- Cd2Mn3Te5 [Cm]: r2SCAN+rVV10 net magnetic moment μ 0.00 μB per atom
- CuKSe [R-3c, no. 167]: r2SCAN+rVV10 net magnetic moment μ 0.00 μB per atom
- Mn2TiSi [Fm-3m]: DFT-r2SCAN net magnetic moment μ 0.50 μB per atom
- cubic PbTiO3 [Pm-3m]: DFT-r2SCAN net magnetic moment μ 0.00 μB per atom
- SOCl3 [P1, no. 1]: DFT-r2SCAN net magnetic moment μ 0.00 μB per atom
- Zr3O [Cmc21, no. 36]: DFT-r2SCAN net magnetic moment μ 0.00 μB per atom
- β-trimagnesium diarsenide [P-3m1, no. 164]: DFT-PBE net magnetic moment μ 0.00 μB per atom
- Rh5Be4Si [R-3m]: DFT-r2SCAN net magnetic moment μ 0.00 μB per atom
- V2Cs2HF5 [Amm2, no. 38]: r2SCAN+U net magnetic moment μ 0.00 μB per atom
- GdCs3Br2Cl4 [C2/c, no. 15]: DFT-PBE net magnetic moment μ 0.70 μB per atom
- CrMn4S5 [Cmc21, no. 36]: DFT-r2SCAN net magnetic moment μ 0.10 μB per atom
- strontium hexafluorozirconate (SrZrF6) [P21/m, no. 11]: DFT-r2SCAN net magnetic moment μ 0.00 μB per atom
- Hg2LiCsS3 [P2221, no. 17]: DFT-r2SCAN net magnetic moment μ 0.00 μB per atom
- Mn3Cr2O8 [C2/m]: DFT-r2SCAN net magnetic moment μ 0.85 μB per atom
- LiCuS [P4/nmm]: DFT-r2SCAN net magnetic moment μ 0.00 μB per atom
- titanium nitride iodide (TiNI) [Pca21, no. 29]: r2SCAN+rVV10 net magnetic moment μ 0.00 μB per atom
- BiHfO3Br [C2/m]: r2SCANh net magnetic moment μ 0.00 μB per atom
- Cs3YF6 [R-3c]: DFT-r2SCAN net magnetic moment μ 0.00 μB per atom
- Au2CuLi [P4/mmm, no. 123]: DFT-r2SCAN net magnetic moment μ 0.00 μB per atom
- TiScMnO4 [Cmc21, no. 36]: r2SCAN+U net magnetic moment μ 0.00 μB per atom
- Be2YNaF8 [I-4m2, no. 119]: DFT-HSE06 net magnetic moment μ 0.00 μB per atom
- manganous ferrite (MnFe2O4) [R3m, no. 160]: DFT-r2SCAN net magnetic moment μ 0.69 μB per atom [experimental value: MnFe2O4 (spinel, Fd-3m): saturation moment per atom = 0.714 μB (0 K)]
- Ag2PdBr4 [C2/m]: r2SCAN+rVV10 net magnetic moment μ 0.00 μB per atom
- La3IO8 [R-3m, no. 166]: DFT-PBE net magnetic moment μ 0.00 μB per atom
- Y3GaS6 [Cmc21]: DFT-r2SCAN net magnetic moment μ 0.00 μB per atom
- 3R-zinc thioindate: r2SCANh net magnetic moment μ 0.00 μB per atom
- Ba2ThGeO6 [Fm-3m]: DFT-HSE06 net magnetic moment μ 0.00 μB per atom
- matlockite-type barium chlorofluoride [P4/nmm, no. 129]: PBE0 net magnetic moment μ 0.00 μB per atom
- silver hexathiohypodiphosphate (Ag2PS3) [P312, no. 149]: r2SCAN+D4 net magnetic moment μ 0.00 μB per atom
- Fe3PtN [Pm-3m]: DFT-PBEsol net magnetic moment μ 1.57 μB per atom [experimental value: saturation moment per atom = 1.58 μB (fcc)]
- K2NaIrF6 [Fm-3m]: DFT-r2SCAN net magnetic moment μ 0.00 μB per atom
- Co2FeSc [Fm-3m, no. 225]: DFT-r2SCAN net magnetic moment μ 1.26 μB per atom